DFT results

Compound & System & Theory & Remark & Result \\
\hline
fluorinated m-HfO2(-111) slab with F coverage of 18.3 nm⁻² & one impact of a neutral 75 eV Ar atom, incident along the normal, aimed at a point 0.1 Å from the highest Hf atom, on a line that passes 0.54 Å from F 1.8 Å above the top and 0.10 Å from Hf at the top, slab at 0 K, depths below the host's highest atom, negative above it & r2SCAN molecular dynamics & one trajectory, not a mean & potential energy gain after 154.3 fs 26.27 eV; potential energy gain after 488.7 fs 17.20 eV \\
freestanding monolayer h-BN & one impact of a neutral 5 eV O atom, incident along the normal, aimed at a point 0.1 Å from the highest B atom, on a line that passes 0.10 Å from B at the top and 1.38 Å from N at the top, slab at 0 K, depths below the host's highest atom, negative above it & r2SCAN molecular dynamics & the total energy wasn't well conserved; one trajectory, not a mean & potential energy gain after 1.2 fs -0.03 eV; potential energy gain after 9.2 fs -0.10 eV; potential energy gain after 17.3 fs 0.06 eV; potential energy gain after 26.8 fs 3.10 eV; potential energy gain after 50.7 fs 1.79 eV; potential energy gain after 70.4 fs 2.24 eV \\
Si0.5Ge0.5(100)-(2×1), with one H on each dimer atom & one impact of a neutral 25 eV Ar atom, incident along the normal, aimed at a point 0.1 Å from the highest Si atom, on a line that passes 0.50 Å from H 1.4 Å above the top and 0.10 Å from Si at the top, slab at 0 K, depths below the host's highest atom, negative above it & r2SCAN molecular dynamics & one trajectory, not a mean & potential energy gain after 33.4 fs 11.60 eV; potential energy gain after 67.3 fs 13.07 eV; potential energy gain after 143.3 fs 18.62 eV; potential energy gain after 212.4 fs 16.99 eV; potential energy gain after 329.6 fs 14.04 eV; potential energy gain after 405.4 fs 12.40 eV \\
H-passivated Si(100)-2×1 (one H on every dimer atom) after an uptake of 2.5 HCl/nm² & recoil ejection of SiHCl from the surface, kick along the outward normal to the group SiHCl as a whole, which has 2 Si-Si bonds to the surface and whose Si lies 3.12 Å below the highest atom, 1.18 nm² cell at 0 K, one trajectory after a recoil of 7.115 eV & r2SCAN molecular dynamics & - & potential energy gain after 191.17 fs 5.21 eV \\
GaAs(100)-(2×2), ending in As-S pairs & recoil ejection of As from the surface, kick along the outward normal to the As atom, which has 2 As-Ga and 1 As-S bonds to the surface and is outermost, 1.28 nm² cell at 0 K, one trajectory after a recoil of 6.679 eV & r2SCAN molecular dynamics & - & potential energy gain after 286.47 fs 5.43 eV \\
rearranged form of bare β-Si3N4(0001) & one impact of a neutral 5 eV Cl atom, incident along the normal, aimed at a point 0.1 Å from the highest Si atom, on a line that passes 0.10 Å from Si 0.6 Å below the top and 1.66 Å from N at the top, slab at 0 K, depths below the host's highest atom, negative above it & r2SCAN molecular dynamics & one trajectory, not a mean & potential energy gain after 119 fs 1.46 eV; potential energy gain after 161.2 fs 1.17 eV; potential energy gain after 203.3 fs 0.72 eV; potential energy gain after 245.4 fs 0.05 eV \\
fluorinated m-ZrO2(-111) slab with F coverage of 18.0 nm⁻² & recoil ejection of F from the surface, kick along the outward normal to the F atom, which has 2 F-Zr bonds to the surface and lies 0.86 Å below the highest atom, 1.33 nm² cell at 0 K, one trajectory after a recoil of 8.146 eV & r2SCAN molecular dynamics & - & potential energy gain after 65.6 fs 6.20 eV \\
a-InGaZnO4 dosed with 6.0 HCl per nm², starting from the bare surface & recoil ejection of H2O from the surface, kick along the outward normal to the group H2O as a whole, which has 1 O-Ga bond to the surface and whose O lies 1.87 Å below the highest atom, 1.16 nm² cell at 0 K, one trajectory after a recoil of 2.936 eV & r2SCAN molecular dynamics & may be off, as the trajectory didn't conserve energy well; a learned potential made the glass & potential energy gain after 10.3 fs 0.71 eV; potential energy gain after 20.8 fs 1.41 eV; potential energy gain after 35.8 fs 1.83 eV; potential energy gain after 55.3 fs 2.15 eV; potential energy gain after 80.8 fs 2.32 eV; potential energy gain after 110.8 fs 2.34 eV \\
initially bare cubic TaN(100), then modified (N replaced by O: 5.2 per nm²) & recoil ejection of N from the surface, kick along the outward normal to the N atom, which has 4 N-Ta bonds to the surface and lies 2.38 Å below the highest atom, 0.77 nm² cell at 0 K, one trajectory after a recoil of 11.41 eV & r2SCAN molecular dynamics & - & potential energy gain after 54.76 fs 8.48 eV; potential energy gain after 70.9 fs 8.81 eV; potential energy gain after 85.61 fs 8.52 eV; potential energy gain after 102.33 fs 8.50 eV \\
clean Ir(111) & recoil ejection of Ir from the surface, kick along the outward normal to the Ir atom, which has 9 Ir-Ir bonds to the surface and is outermost, 0.76 nm² cell at 0 K, one trajectory after a recoil of 9.783 eV & r2SCAN molecular dynamics & - & potential energy gain after 190.19 fs 8.61 eV; potential energy gain after 250.19 fs 8.82 eV \\
bare Cu2O(111) slab & recoil ejection of O from the surface, kick along the outward normal to the O atom, which has 4 O-Cu bonds to the surface and lies 1.14 Å below the highest atom, 1.24 nm² cell at 0 K, one trajectory after a recoil of 7.456 eV & r2SCAN molecular dynamics & - & potential energy gain after 5.78 fs 0.65 eV; potential energy gain after 11.86 fs 1.37 eV; potential energy gain after 17.33 fs 2.60 eV; potential energy gain after 25.28 fs 4.51 eV; potential energy gain after 36.19 fs 5.42 eV; potential energy gain after 48.06 fs 5.65 eV \\
(111)-oriented aluminum with 4.8 × 10¹⁴ oxygen atoms/cm² added to its bare surface & recoil ejection of O from the surface, kick along the outward normal to the O atom, which has 3 O-Al bonds to the surface and lies 0.01 Å below the highest atom, 0.83 nm² cell at 0 K, one trajectory after a recoil of 9.763 eV & r2SCAN molecular dynamics & - & potential energy gain after 5.07 fs 1.25 eV; potential energy gain after 10.79 fs 3.71 eV; potential energy gain after 16.62 fs 5.49 eV; potential energy gain after 25.4 fs 6.59 eV; potential energy gain after 36 fs 7.21 eV; potential energy gain after 46.19 fs 7.60 eV \\
free sheet of graphene & one impact of a neutral 25 eV Ar atom, incident along the normal, aimed at a point 0.1 Å from the highest C atom, on a line that passes 0.10 Å from C at the top and 1.36 Å from C at the top, slab at 0 K, depths below the host's highest atom, negative above it & r2SCAN molecular dynamics & one trajectory, not a mean & potential energy gain after 71.9 fs 10.86 eV; potential energy gain after 95.3 fs 11.77 eV; potential energy gain after 136.8 fs 10.08 eV \\
(100)-oriented molybdenum with 5.1 × 10¹⁴ nitrogen atoms/cm² added to its bare surface & recoil ejection of Mo from the surface, kick along the outward normal to the Mo atom, which has 9 Mo-Mo and 2 Mo-N bonds to the surface and lies 0.44 Å below the highest atom, 0.79 nm² cell at 0 K, one trajectory after a recoil of 7.589 eV & r2SCAN molecular dynamics & - & potential energy gain after 14.81 fs 1.33 eV; potential energy gain after 28.15 fs 2.61 eV; potential energy gain after 47.8 fs 4.18 eV; potential energy gain after 70.25 fs 5.42 eV; potential energy gain after 98.32 fs 6.14 eV; potential energy gain after 137.62 fs 6.57 eV \\
AlN(0001) with every top Al capped, three quarters by NH2 and one quarter by NH3 & one impact of a neutral 50 eV Ar atom, incident along the normal, on a line that passes 0.88 Å from H 0.5 Å above the top and 0.77 Å from H 0.3 Å above the top, slab at 0 K, depths below the host's highest atom, negative above it & r2SCAN molecular dynamics & one trajectory, not a mean & potential energy gain after 0.8 fs -0.02 eV; potential energy gain after 5 fs 0.24 eV; potential energy gain after 9.2 fs 2.66 eV; potential energy gain after 13.5 fs 11.78 eV; potential energy gain after 14.4 fs 13.67 eV; potential energy gain after 19.3 fs 21.54 eV \\
Cu(100), with half a layer of Cl in fourfold hollows (c(2×2)) & recoil ejection of Cu from the surface, kick along the outward normal to the Cu atom, which has 8 Cu-Cu and 2 Cu-Cl bonds to the surface and lies 1.66 Å below the highest atom, 1.01 nm² cell at 0 K, one trajectory after a recoil of 6.634 eV & r2SCAN molecular dynamics & - & potential energy gain after 102.3 fs 3.47 eV; potential energy gain after 126.29 fs 3.48 eV; potential energy gain after 155.21 fs 4.74 eV; potential energy gain after 181.21 fs 4.86 eV \\
(100) germanium substrate, originally bare with buckled dimers in a p(2×2) pattern, that has taken up 9.4 × 10¹⁴ F atoms cm⁻² & recoil ejection of GeF from the surface, kick along the outward normal to the group GeF as a whole, which has 2 Ge-Ge and 2 Ge-F bonds to the surface and whose Ge lies 1.73 Å below the highest atom, 1.28 nm² cell at 0 K, one trajectory after a recoil of 5.927 eV & r2SCAN molecular dynamics & - & potential energy gain after 150.38 fs 3.97 eV; potential energy gain after 179.8 fs 4.18 eV; potential energy gain after 212.49 fs 4.39 eV \\
hydroxylated α-cristobalite SiO2(101) surface (4.9 ≡Si–OH per nm²) with HF added at 2.5 per nm² & one impact of a neutral 50 eV Ar atom, incident along the normal, aimed at a point 0.1 Å from the highest Si atom, on a line that passes 0.65 Å from F 0.4 Å above the top and 0.10 Å from Si 1.1 Å below the top, slab at 0 K, depths below the host's highest atom, negative above it & r2SCAN molecular dynamics & the total energy wasn't well conserved; one trajectory, not a mean & potential energy gain after 26.1 fs 10.31 eV; potential energy gain after 35.7 fs 16.11 eV; potential energy gain after 63.4 fs 24.94 eV; potential energy gain after 105.4 fs 24.23 eV; potential energy gain after 153.4 fs 20.79 eV; potential energy gain after 186.4 fs 19.70 eV \\
monolayer of WSe2 & one impact of a neutral 25 eV H atom, incident along the normal, on a line that passes 0.51 Å from Se at the top and 1.48 Å from W 1.7 Å below the top, slab at 0 K, depths below the host's highest atom, negative above it & r2SCAN molecular dynamics & the pseudopotentials make the closest collision's repulsion too low; one trajectory, not a mean & potential energy gain after 0.1 fs -0.04 eV; potential energy gain after 1 fs -0.07 eV; potential energy gain after 1.9 fs -0.06 eV; potential energy gain after 2.9 fs 0.62 eV; potential energy gain after 4.1 fs 15.12 eV; potential energy gain after 5.2 fs 1.20 eV \\
reconstructed amorphous Al2O3 with OH, then OH replaced by F at 3.6 per nm² & recoil ejection of AlF from the surface, kick along the outward normal to the group AlF as a whole with ligands that it shared with its neighbours, which has 4 Al-O and 1 F-Al bonds to the surface and whose Al lies 2.39 Å below the highest atom, 1.11 nm² cell at 0 K, one trajectory after a recoil of 28.56 eV & r2SCAN molecular dynamics & a learned potential made the glass & potential energy gain after 42.89 fs 16.11 eV; potential energy gain after 51.81 fs 16.44 eV; potential energy gain after 63.55 fs 18.24 eV; potential energy gain after 74.8 fs 19.17 eV; potential energy gain after 87.94 fs 19.24 eV \\
bare TiN(100) slab & one impact of a neutral 50 eV Ar atom, incident along the normal, aimed at a point 0.1 Å from the middle of the widest gap between the top atoms, on a line that passes 1.40 Å from N at the top and 1.58 Å from N at the top, slab at 0 K, depths below the host's highest atom, negative above it & r2SCAN molecular dynamics & one trajectory, not a mean & potential energy gain after 0.8 fs -0.03 eV; potential energy gain after 5 fs -0.03 eV; potential energy gain after 9.2 fs 0.25 eV; potential energy gain after 13.4 fs 2.04 eV; potential energy gain after 17.8 fs 8.84 eV; potential energy gain after 22.8 fs 20.83 eV \\
bare rutile TiO2(110) & recoil ejection of O from the surface, kick along the outward normal to the O atom, which has 2 O-Ti bonds to the surface and is outermost, 1.15 nm² cell at 0 K, one trajectory after a recoil of 8.89 eV & r2SCAN molecular dynamics & - & potential energy gain after 5.4 fs 1.98 eV; potential energy gain after 12.06 fs 5.00 eV; potential energy gain after 21.29 fs 6.66 eV; potential energy gain after 31.62 fs 7.45 eV; potential energy gain after 48.28 fs 7.64 eV \\
initially bare W(110), after adding 14.2 F per nm² & one impact of a neutral 25 eV Ar atom, incident along the normal, on a line that passes 1.68 Å from F 1.6 Å above the top and 1.37 Å from F 1.3 Å above the top, slab at 0 K, depths below the host's highest atom, negative above it & r2SCAN molecular dynamics & one trajectory, not a mean & potential energy gain after 158.2 fs 12.78 eV; potential energy gain after 498 fs 6.91 eV \\
GaN (0001) bearing three Cl atoms for each four Ga atoms of the top layer & one impact of a neutral 15 eV Ar atom, incident along the normal, aimed at a point 0.1 Å from the middle of the widest gap between the top atoms, on a line that passes 0.89 Å from Ga 0.1 Å below the top and 0.96 Å from N 0.7 Å below the top, slab at 0 K, depths below the host's highest atom, negative above it & r2SCAN molecular dynamics & one trajectory, not a mean & potential energy gain after 53.5 fs 8.12 eV; potential energy gain after 59.1 fs 8.30 eV; potential energy gain after 101.2 fs 8.06 eV; potential energy gain after 143.3 fs 7.87 eV; potential energy gain after 162.9 fs 6.81 eV; potential energy gain after 202.2 fs 5.10 eV \\